Formula & System & Functional & Remark & Core-level Zr 3d binding-energy shift (relative to the mean line inside the orthorhombic Hf0.5Zr0.5O2 without the defect) [eV] \\
\hline
(100)-oriented orthorhombic Hf$_{0.5}$Zr$_{0.5}$O$_2$ on amorphous SiO$_2$ & Zr atom (bonded to 6 O at 2.13 to 2.74 Å; 1.7 Å from the defect's centre; 3.8 Å into the orthorhombic Hf0.5Zr0.5O2 from the interface) at an O vacancy (charge -2; 3.0 Å into the orthorhombic Hf0.5Zr0.5O2 from the interface) in a stack & HSE06 ΔSCF & atoms' shifts narrowly missed their lab check; one small model of the interface; the alloy is an ordered stand-in & -2.51 \\